Calculated properties

Ni2Co6Fe (space group Immm), (110) facet, 9.3 Å film by DFT (r2SCAN) -> DOS near EF (about ±0.2 eV) 0.886 states/eV per atom, max. atomic spin moment ms 3.052 μ_B
Sn3S2Se4 (space group P-3m1), Cl_S, 1 in 8 by r²SCAN+D3(BJ) (remark: doubtful) -> theoretical largest Eg near the Fermi energy 0.592 eV
VSiGe (space group P3212) by PET-MAD-S 1.6 (machine-learned potential) -> volume per atom 13 Å³ per atom
TiNi6Si4 (space group P-6m2) by MACE-MPA-0 (machine-learned potential) -> elastic modulus C44 93.80 GPa, highest Gamma-point phonon wavenumber of the calculated cell 386.5 cm-1, VRH Poisson's ratio 0.322, longitudinal wave speed cL in a polycrystal 6.281 km/s, isotropic aggregate VS 3.216 km/s, θD from the mean sound velocity 468.3 K
Pd12Fe2ZnMg (space group I4/mmm) by DFT (r2SCAN) (remark: doubtful: it includes the strain energy of another functional's geometry) -> mixing enthalpy with respect to P4/mmm MgFePd6 and P4/mmm ZnFePd6 0.979 meV atom⁻¹
W3ReSe8 (space group Pmm2), Mo substituting for W (site 3 of 3), 1 in 6 by r²SCAN+D3(BJ) -> substitution energy E_sub -0.4 eV
Cu4Zr4Si3GeAs4 (space group I-42m) by DFT (PBEsol) -> mixing enthalpy with respect to P4/nmm ZrCuGeAs and P4/nmm ZrCuSiAs 1.672 meV atom⁻¹
PtCsF6, (11-20) thin film, about 8 Å thick (on the ordered crystal's own axes) by HISS+SOC -> E_vac − EF 9.2 eV
WRb2F4Cl2 (space group C2/m), (010) facet, 9.2 Å film by hybrid DFT (HSE06) (remark: doubtful: this k-mesh is coarse for a metal) -> electron affinity 3.2 eV
In8P5Sb3 (space group Pm), neutral O_i, 32-atom cell by hybrid DFT (HSE06) -> theoretical largest Eg near the Fermi energy 0.246 eV, theoretical highest occupied to lowest unoccupied eigenvalue gap 0.246 eV
RhNb (space group Pmma) by hybrid DFT (HSE06) -> DOS near EF (about ±0.4 eV) 0.733 states/eV per atom
GaInAsSb (space group Cm), (010) facet, 10.8 Å film by sX-LDA -> electron affinity 4.2 eV
Co7Ti4Ge6 (space group Im-3m) by PBEsol+DMFT -> highest long-lived on-site d-electron moment in the paramagnetic (PM) phase 0.157 μ_B, largest instantaneous d-shell moment m_inst 1.611 μ_B
TeSe2 (space group R-3m), 2D sheet, 1 layer by DFT (LDA) -> cleaving energy 0.3 J m-2
MgAuZn2 (space group I-4m2), (100) surface, 8.1 Å film by AM05 -> surface energy σ 1.3 J m-2
Y3Si (space group Pnma), (010) facet, 9.0 Å film by hybrid DFT (HSE06) -> DOS near EF (about ±0.2 eV) 0.775 states/eV per atom